When Cl adsorbed on the Si-terminated (112) surface of tetragonal MoSi2 with 14.5 preadsorbed O atoms per nm² (in-plane cell area 1.24 nm²) is calculated with rev-vdW-DF2 (remark: the surface itself rearranges; the layer rearranges into a higher form than its reference, and a lower one may exist; the layer has a lower arrangement that the search missed; may include a further rebuilding of the surface), the d_min(Cl–Si), adsorbate Cl to surface Si is 2.01 Å.
We ran PBEsol with a finer k-mesh on r2SCAN+rVV10 geometries on the short-circuited Cr/PbTiO3/Cr heterostructure (tetragonal P4mm film, all layers (001)-oriented) (PbO-terminated film of 17 cation planes, bcc Cr electrodes coherently strained to the film, sharp interfaces, monodomain) (remark: the same calculation in r2SCAN+rVV10 missed its lab check; carriers spilled into the film in r2SCAN+rVV10, so barriers and fields reflect a pinned band edge, not the interface; includes any change in the interface's bonding) and found that its change in electron Schottky barrier height on polarization reversal (P away from minus toward the electrode) is -0.18 eV.
When gaseous Zr(NMe2)3(OH) is calculated with PBE0-D3(BJ), the molecular dipole moment is 0.52 D, the HOMO eigenvalue is -5.89 eV, the calculated H-L gap is 5.56 eV, the E_ZPE is 670.1 kJ mol⁻¹, the S°(298 K) is 588 J/(mol K) and the calculated harmonic wavenumber of the strongest IR absorption band is 2964 cm⁻¹.
When an otherwise bare anatase TiO2(101) slab carrying 2.6 adsorbed HCl per nm² (surface area of 1.16 nm² per cell) is calculated with r2SCAN+rVV10 (remark: from a provisional projection), the average ICOHP of the Cl-Ti bonds for added Cl coordinated to 1 Ti is -4.19 eV and the mean Cl-Ti bond order (ICOBI) for added Cl bonded to 1 Ti is 0.86.
We ran rev-vdW-DF2 on atomic O adsorbed on Ni-terminated δ-Ni2Si(100) (axes b < a < c) and found that its net Bader charge of the adsorbate is -1.30 e, its adsorbate-induced work function change, one adsorbate per 1.05 nm² is 0.24 eV and its ω_max of the adsorbate (harmonic) is 684 cm⁻¹.
We ran HSE06 on r2SCAN geometries on an H atom (neighbours Zn at 1.66 Å (which has 4 O); nearest O at 2.66 and 2.68 Å) with the most spin in its sphere at interstitial H (charge 0; as H on metal; nearest metals Zn at 1.7 Å, Ga at 3.0 Å, Zn at 3.4 Å, In at 3.4 Å and In at 3.5 Å) in amorphous phase of In-Ga-Zn-O with 2:1:2 cation stoichiometry (remark: a learned potential made the glass; the structure isn't a minimum in HSE06; this form is never the stable one in HSE06) and found that its site-projected s spin magnetisation (PAW sphere) is 0.277 electrons.
We ran scalar-relativistic PBE0 on an isolated pair of neutral P and V atoms (lowest electronic state found, spin-unrestricted) (remark: unlike r2SCAN's) and found that its N↑ − N↓ at 0.8 Å separation is 4, its N↑ − N↓ at 1.1 Å separation is 2 and its N↑ − N↓ at 1.4 Å separation is 2.
When the reaction Br(g) → Br(surface) on Br adsorbed on clean Al(110), coverage 1.1 nm⁻² (surface area of 0.90 nm² per cell) is calculated with rev-vdW-DF2//r2SCAN+rVV10 (remark: r2SCAN+rVV10 missed its lab check), the integral reaction energy at this coverage, averaged from zero coverage is -3.27 eV.
When the reaction Ru(EtCp)(NC4H4) → Ru(EtCp)* + NC4H4* (Ru(EtCp)(NC4H4) = (ethylcyclopentadienyl)(pyrrolyl)ruthenium) at a full inhibitor layer of (dimethylamino)trimethylsilane (bound by SiMe3(NMe2) → SiC5H14N* + ½ H2; 1.9 per nm²), less one molecule per cell, on bare Ru(0001) slab (A = 1.57 nm² per cell) is calculated with optB88-vdW//r2SCAN+rVV10 (remark: not checked against measurements; from a constrained structure, not a true saddle), the energy of the transition state with respect to the separated reactants is -1.41 eV, the activation energy Ea referenced to the adsorbed state is 0.83 eV and the ΔETS, inhibited minus uninhibited surface, each at its best site is 1.73 eV.
We ran r2SCAN ΔSCF on r2SCAN+rVV10 geometries on a surface Ru atom (bonded to 6 Al and 4 Ru, and to Br of the adsorbate; 0.1 Å above the adsorbate-free surface's top heavy atom; one of 2 alike) beside intact adsorbed SiBr4 on bare RuAl(110) (coverage 1.00 per nm²) (remark: its lab check passed, but had no case like this; its calibration, in a metal, may not carry over; at best metastable, as a reacted form is lower) and found that its Ru 3d5/2 binding energy (referenced to the Fermi level, calibrated to one measured line) is 278.68 eV.
We ran DD-PBE0 on HSE06 geometries on a Mg_Sn center in rutile tin dioxide (space group P42/mnm) (charge -1, spin 1/2, about Cs symmetry, nucleus: Mg with 6 O at 2.02 to 2.20 Å, part of the defect, 2.2 Å from the atom with the most spin) and found that its magnesium-25 quadrupole coupling constant eQV_zz/h is 4.90 MHz and its Voronoi spin population of the atom is -0.004 electrons.
When a Cl_i center in c-silicon (charge +1, C2 symmetry, atom: the defect's Cl, with 2 Si as neighbours) is calculated with HSE06 at r2SCAN's lattice (remark: further local modes may be missing), the highest single-atom vibrational wavenumber in a 64-site cell with one k-point and all other atoms frozen is 411 cm⁻¹.
We ran DFT-r2SCAN on the recoil ejection of Cu from the surface of bare Cu(100) (kick along the outward normal to the Cu atom, which has 8 Cu-Cu bonds to the surface and is outermost, 1.01 nm² cell at 0 K) (remark: this method missed its lab check on differences between elements' cohesive energies) and found that its unrelaxed binding energy of Cu (cost of removal as a neutral atom, all atoms fixed) is 4.54 eV.
When cyclo-C(CCO)CCHCHCH adsorbed on Rh(211) is calculated with r2SCAN+rVV10//rev-vdW-DF2 (remark: the same calculation in rev-vdW-DF2 missed its lab check; the slab's lower magnetic state isn't used), the formation energy E_f with respect to gaseous H2O, CH4 and H2 is 7.99 eV.
When an In atom (bonded to 5 O; 3.21 Å from the defect) at an O vacancy holding one H (charge -1; as H on metal; the missing O was bonded to 1 In and 2 Zn; nearest metals Zn at 1.8 Å, Zn at 2.0 Å, In at 2.2 Å, In at 3.2 Å and Zn at 3.3 Å) in amorphous In-Zn-O with In:Zn = 1:2 is calculated with DFT-r2SCAN (remark: not checked against measurements; a learned potential made the glass; it may ionize in a larger cell; metals trap two of the electrons, and in HSE06 such forms are almost never as stable as charge +1; without the cell's charged background, about 0.2 eV higher per unit of positive charge; with the core hole its sign may differ), the initial-state In 1s core-level binding energy shift relative to the In average in the defect-free film is 0.17 eV and the initial-state In 1s core-level binding energy shift relative to the same atom in the defect-free structure is -0.08 eV.
We ran harmonic transition-state theory on rev-vdW-DF2 on the reaction Al(dmap)Cl* → AlCl* + dmap* on Al-terminated θ-CuAl2(001) (dmap: 1-dimethylamino-2-propoxide) (remark: this method missed its lab check on barriers; DFT didn't follow the whole path) and found that its log10 of the rate constant of the forward reaction in s⁻¹ at 200 °C is 1.1, its log10 of the rate constant of the forward reaction in s⁻¹ at 300 °C is 3.1, its log10 of the rate constant of the forward reaction in s⁻¹ at 400 °C is 4.6 and its 300 °C reverse rate constant per site at unit coverages, log10(k/s⁻¹) is 6.6.
When a Ga atom (bonded to 4 O; to 5 O without the defect; 3.98 Å from the defect) at an O vacancy holding one H (charge +1; as H on metal; the missing O was bonded to 2 In and 2 Ga; nearest metals In at 2.2 Å, Ga at 2.4 Å, Ga at 2.4 Å, In at 2.8 Å and Ga at 3.4 Å) in amorphous In-Ga-O with In:Ga = 1:1 is calculated with HSE06 on r2SCAN geometries (remark: such values missed their lab check; a learned potential made the glass), the ⁷¹Ga NMR quadrupolar coupling parameter C_Q is -24.7 MHz.
When an In atom (bonded to 5 O; 2.85 Å from the defect) at interstitial H (charge -1; as a hydroxyl; nearest metals Zn at 2.4 Å, Zn at 2.5 Å, Zn at 2.8 Å, In at 2.9 Å and Ga at 2.9 Å) in amorphous phase of In-Ga-Zn-O with 1:3:2 cation stoichiometry is calculated with LAK on r2SCAN geometries (remark: such values missed their lab check, which had only other elements; a learned potential made the glass; metals trap two of the electrons, and in HSE06 such forms are almost never as stable as charge +1), the C_Q (e²qQ/h) of ¹¹⁵In is -279 MHz.
When polar orthorhombic (Pca21) Hf0.5Zr0.5O2 with Zn on 3.12% of the cation sites and compensating vacancies on 1.56% of the O sites ((111) film at -2% biaxial strain, one quasi-random Zr16Hf15ZnO63 cell) is calculated with DFT-r2SCAN (remark: not checked against measurements), the average clamped static dielectric constant is 22.8, the κ along the surface normal of the film (static, fixed strain) is 24.2, the ε∞ (mean) is 4.84, the static dielectric constant along the long a axis at fixed strain is 19.5, the εb at fixed strain (static) is 23.7 and the static relative permittivity εr along the polar c-axis at constant strain is 25.1.
When Si(OEt)4 adsorbed on fluorinated wurtzite ZnO(10-10), with 11.9 F per nm² (adsorbed as the whole molecule, 0.50 per square nanometre) is calculated with r2SCAN+rVV10 (remark: the surface is metastable, as it has a lower form; a bond of the surface opens), the E_def,surf is 1.26 eV, the adsorbate contribution to the deformation energy is 0.43 eV, the interaction energy of adsorbate and substrate frozen in their adsorbed geometries is -3.67 eV and the non-local dispersion part of the adsorption energy is -0.87 eV.
When cleavage of chlorine from surface-bound Si2Cl6, with SiCl2SiCl3 and Cl both staying adsorbed, on NbSi2(10-12) terminated by silicon is calculated with rev-vdW-DF2, the breaking Si-Cl bond distance at the TS is 2.21 Å, the magnitude of the imaginary vibrational wavenumber at the saddle point, slab kept rigid is 37 cm⁻¹, the Bader charge on the adsorbate in the transition state (net) is -0.37 e and the zero-point vibrational energy correction to the forward reaction barrier is -0.02 eV.
When a Ta_Ga center in monoclinic gallium oxide (octahedral Ga site, +2 charge state, free-carrier scattering neglected, defect concentration 1×10²⁰ cm⁻³) is calculated with HSE06 (partly with r2SCAN force constants) + T-matrix and Boltzmann transport (remark: the same calculation in r2SCAN missed its lab check on dopants that give free carriers), the average defect scattering rate of 1.5 THz phonons from mass contrast alone is 1.6 ns⁻¹, the average defect scattering rate of 2 THz phonons from mass contrast alone is 9.2 ns⁻¹, the average defect scattering rate of 3 THz phonons from mass contrast alone is 86 ns⁻¹, the average defect scattering rate of 4 THz phonons from mass contrast alone is 55 ns⁻¹ and the average defect scattering rate of 6 THz phonons from mass contrast alone is 27 ns⁻¹.
We ran harmonic transition-state theory on rev-vdW-DF2 on the reaction N2* → 2 N* on Ir(111) precovered with 3.9 NH per nm² (1.03 nm² cell) (remark: this method missed its lab check on clean surfaces' barriers; the barrier may be far too high, as the path may not begin at the reactant's lowest pose; counts from the reactant's rearranged layer; the top may be too high, as its layer is in a higher form than the reactant's; the search may have missed a lower arrangement of the layer) and found that its log10 of the reactive sticking probability at 300 °C, assuming no blocking by the layer is -23.8.
We ran rev-vdW-DF2 on the reaction TaI5* + AlCl2* → TaI4* + AlCl2I* on Al-terminated Al3Ta(110) (remark: this method puts whole depositions too far uphill) and found that its energy change of the surface reaction, each species adsorbed on its own is -1.70 eV.
When Pca2₁ ZrO2 with 18.8% Er on cation sites, compensated by vacancies on 4.69% of O sites (fully relaxed, single Zr26Er6O61 SQS) is calculated with r2SCAN+rVV10 (remark: not checked against measurements; the polar phase is strongly distorted; a more distorted form of the stress-free polar phase is lower), the ε∞ (mean) is 4.81.
When Bi-doped 3C-SiC (F-43m) with 6.25% of the Si sites substituted (3.0×10²¹ cm⁻³) (periodically repeated neutral dopants, lattice constants fixed at the undoped r2SCAN values, no SOC) is calculated with LAK on r2SCAN geometries (remark: the same calculation in HSE06 missed its lab check), the calculated band gap change of the undoped host at the same electron concentration in a jellium background is -0.103 eV, the electron optical effective mass (undoped host, same electron concentration, jellium background) is 0.414 m_0 and the bare plasma energy of the jellium-doped host at the same electron density is 3.17 eV.
We ran DFT-PBEsol on Pca2₁ HfO2 with Al on 12.5% and Nb on 12.5% of the cation sites (zero pressure, single Hf24Al4Nb4O64 SQS realization, uniform (no nucleation or domain walls) switching via Pbcm with through-plane O displacement past the cations) (remark: the same calculation in r2SCAN+rVV10 missed its lab check; real films switch at far lower fields) and found that its ideal coercive field from the steepest point of the switching energy profile, forward is 16.5 MV/cm and its homogeneous-switching coercive field from the path's steepest slope, backward is 15.2 MV/cm.
When e + SiF3Cl → Cl + SiF3+ + 2e (dissociative ionization, gas phase) is calculated with B2GP-PLYP-D3(BJ)//ωB97X-D3(BJ) (remark: not checked against measurements), the thermochemical threshold at 0 K is 14.05 eV.
We ran rev-vdW-DF2//r2SCAN+rVV10 on the reaction [C2H5O]* + Mo(PhEt)2 → [C2H5O]Mo(PhEt)* + PhEt (Mo(PhEt)2 = bis(ethylbenzene)molybdenum) at a full inhibitor layer of ethanol (bound by EtOH → C2H5O* + ½ H2; 6.7 per nm²), less one molecule per cell, on bare W(110) (1.48 nm² cell) (remark: not checked against measurements; from a constrained structure, not a true saddle; the reference layer relaxed to a lower form) and found that its energy of the transition state with respect to the separated reactants is 2.74 eV and its activation energy Ea referenced to the adsorbed state is 3.16 eV.
We ran r2SCAN with semicore states on an O atom (bonded to 1 In and 2 Ga at 1.85 to 2.21 Å) in amorphous In-Ga-Zn oxide (In:Ga:Zn = 2:2:1) (defect-free, quenched sample 2) (remark: such values missed their lab check; a learned potential made the glass) and found that its ¹⁷O NMR quadrupolar coupling parameter C_Q is 5.16 MHz.
We ran DFT-PBEsol on a C_i center in 2H-aluminum nitride (net charge +2 e) (remark: from a small supercell, whose images affect the defect strongly) and found that its d(C–N) to the closest N atom is 1.19 Å, its C–N stretching force constant for the nearest N atom is 94.7 eV/Å², its d(C–Al) to the closest Al atom is 1.91 Å, its C–Al stretching force constant for the nearest Al atom is 13.5 eV/Å², its C–Al distance (2nd to 3rd nearest Al atoms) is 2.37 Å and its radial force constant kr between C and each of the 2nd to 3rd closest neighbouring Al atoms is 2.8 eV/Å².
We ran r2SCAN+rVV10 on layered h-Al0.67Sc0.33N (constrained flat) with 18.8 cat.% Be and charge-compensating nitrogen vacancies (6.25% of N sites) (fully relaxed, single Al23Sc16Be9N45 SQS) and found that its ECN of Al is 4.3, its average bond distance of Al to its bonded neighbors is 1.945 Å, its ECN of Sc is 4.6, its average bond distance of Sc to its bonded neighbors is 2.102 Å, its ECN of Be is 2.8 and its average bond distance of Be to its bonded neighbors is 1.757 Å.